{"formula": "Al4AsGa2N5", "sg": "Cm", "case": "S_N (site 2 of 5), 1/10 substitution", "xc": "r2SCAN+D3(BJ)", "substitution energy [eV]": 1.2}
{"formula": "Ba2Li3N4Ta", "sg": "C2/c", "xc": "MACE-MPA-0 (machine-learned potential)", "volume [Å3/atom]": 16}
{"formula": "RuTa5W4", "sg": "P4/mmm", "xc": "SCAN+rVV10", "mean density of states in a window of roughly ±0.2 eV centred on EF [states/eV per atom]": 0.470}
{"formula": "N2SSeSr5", "sg": "Cm", "xc": "DFT (r2SCAN)", "ΔEf [eV atom⁻¹]": -1.4}
{"formula": "AlPt2Y", "sg": "R-3m", "case": "Al_Pt (q = 0), supercell of 32 atoms", "xc": "DFT (r2SCAN)", "mean density of states in a window of roughly ±0.4 eV centred on EF [states/eV per atom]": 0.448}
{"formula": "Ba3O13V4", "sg": "C2/c", "xc": "hybrid DFT (HSE06)", "calculated widest band gap in the vicinity of the Fermi level [eV]": 4.680, "calculated E_LUMO − E_HOMO [eV]": 4.680}
{"formula": "GaAl4P4As", "sg": "Imm2", "xc": "DFT (r2SCAN)", "ΔEf [eV atom⁻¹]": -0.7}
{"formula": "Ba2N4TiZr", "sg": "P4mm", "case": "C_N (next to 1 Zr), 1/16 substitution", "xc": "mBEEF", "largest single-site spin moment (m_max) [μB]": 0.330}
{"formula": "Ni8PtY3", "sg": "Cm", "case": "Y_Ni (q = 0) (site 3 of 4), supercell of 36 atoms", "xc": "DFT (r2SCAN)", "mean density of states in a window of roughly ±0.4 eV centred on EF [states/eV per atom]": 0.827}
{"formula": "orthorhombic BiFeO3(001)", "case": "8.1-Å-thick slab", "xc": "DFT (r2SCAN)", "remark": "not the ground state; doubtful", "electron affinity (EA) [eV]": 4.4}
{"formula": "CoCu3NiRuW2", "sg": "C2/m", "xc": "DFT (PBEsol)", "total magnetic moment per atom [μ_B/atom]": 0.1}
{"formula": "Rb3KAu2Sb2", "sg": "Pm", "case": "neutral Rb-on-K antisite, 32-atom cell", "xc": "hybrid DFT (HSE06)", "calculated widest band gap in the vicinity of the Fermi level [eV]": 1.608, "calculated E_LUMO − E_HOMO [eV]": 1.608}
{"formula": "FePd9Sn2", "sg": "P4/mmm", "case": "Fe_Sn (q = 0), 24-atom cell, chemical potentials of the pure elements", "xc": "mBEEF", "remark": "doubtful: it includes the strain energy of another functional's geometry", "defect formation enthalpy ΔHf [eV]": 1.6}
{"formula": "Ca6HfSe8", "sg": "Fm-3m", "xc": "DFT (r2SCAN)", "me* [m_0]": 0.57}
{"formula": "ordered InTe0.25S0.75", "sg": "Pm", "case": "Va_S (q = 0) (site 2 of 3), supercell of 32 atoms", "xc": "HISS", "calculated widest band gap in the vicinity of the Fermi level [eV]": 1.133, "calculated E_LUMO − E_HOMO [eV]": 1.133}
{"formula": "TaNb2Si2", "sg": "P4/mbm", "case": "(100) surface, 13.4 Å film", "xc": "MS-B86bl", "remark": "doubtful: it includes the strain energy of another functional's geometry", "γ_surf [J/m^2]": 2.5}